DFT results

cubic CoPt3 (space group Pm-3m, cubic), T/K = 300 / r²SCAN / median free path (heat carriers) 15 nm / median speed (heat carriers) 2.0 km/s / median lifetime (heat carriers) 6.8 ps
trigonal SrBi2O6 (space group P-31m, trigonal), T/K = 300 / r²SCAN / lattice thermal conductivity (a) 7.2 W/(m K) / lattice thermal conductivity (b) 7.2 W/(m K) / lattice thermal conductivity (c) 3.6 W/(m K)
CdSnAsP (space group Cc) / r2SCAN + spin-orbit coupling (remark: The undoped crystal's own electrons and holes change the coefficient by 10 μV/K or more up to 10¹⁸ per cm³ at 600 K and up to 10¹⁹ at 900 K, and the second set's often at heavier doping and lower temperature too. Those values, of which some even have their sign reversed, hang on the gap, and on giving electrons and holes the same relaxation time. r2SCAN usually makes a gap too narrow. HSE06 gives these bands a gap of 0.74 eV) / undoped conductivity over relaxation time (300 K) 0.00050 ×10¹⁸ per Ω m s / undoped conductivity over relaxation time (600 K) 0.064 ×10¹⁸ per Ω m s / undoped conductivity over relaxation time (900 K) 0.40 ×10¹⁸ per Ω m s
Er2CuB4O10 (space group P21/c) / r²SCAN / rms displacement at 298 K (Er, a) 0.062 Å / rms displacement at 298 K (Er, b) 0.056 Å / rms displacement at 298 K (Er, c) 0.054 Å / rms displacement at 298 K (Cu, a) 0.058 Å / rms displacement at 298 K (Cu, b) 0.082 Å / rms displacement at 298 K (Cu, c) 0.057 Å
ZnMnGeO4 (space group Pnma) / r2SCAN+U / energy of formation -1.90 eV/atom
cubic bismuth orthosilicate (Bi4Si3O12) (space group I-43d, cubic), Si(2p) photoemission peak, reference: silicon, in space group 227 / r²SCAN / binding energy from the valence band top 99.38 eV / binding energy shift 0.59 eV / initial state part of the shift -1.24 eV / screening part of the shift 1.83 eV
monoclinic Ca2VN3 (space group C2/c, monoclinic), T/K = 600 / r²SCAN / lattice thermal conductivity (a) 2.2 W/(m K) / lattice thermal conductivity (b) 1.9 W/(m K) / lattice thermal conductivity (c) 2.1 W/(m K)
orthorhombic Ca3Al2As4 (space group Pnnm, orthorhombic), T/K = 600 / r²SCAN / lattice thermal conductivity within one 100 nm grain (a) 1.0 W/(m K) / lattice thermal conductivity within one 100 nm grain (b) 1.3 W/(m K) / lattice thermal conductivity within one 100 nm grain (c) 2.7 W/(m K)
orthorhombic NbPt2 (space group Immm, orthorhombic), T/K = 300 / r²SCAN / cubic forces at classical thermal displacements percent of harmonic 15 / four phonon percent of heat carrying phonons scattering 10 / tunnelling percent of conductivity 1
rhombohedral ordered Cd0.5Zn0.5Se (space group R3m, rhombohedral) / r2SCAN+rVV10 / mean on site force constant (Cd) 103 N/m / mean on site force constant (Zn) 86 N/m / mean on site force constant (Se) 129 N/m
monoclinic LiCrW2O8 (space group C2/c, monoclinic), T/K = 300 / r2SCAN+U / lattice thermal conductivity within one 100 nm grain (a) 3.4 W/(m K) / lattice thermal conductivity within one 100 nm grain (b) 2.7 W/(m K) / lattice thermal conductivity within one 100 nm grain (c) 5.6 W/(m K)
orthorhombic ordered Mg0.25Cd0.75O (space group Cmmm, orthorhombic), holes in the valence band / HSE06 + spin-orbit coupling / Seebeck coefficient at 600 K (doping 1e+18 per cm³) 772 μV/K / Seebeck coefficient at 600 K (doping 1e+19 per cm³) 574 μV/K / Seebeck coefficient at 600 K (doping 1e+20 per cm³) 377 μV/K / Seebeck coefficient at 600 K (doping 1e+21 per cm³) 189 μV/K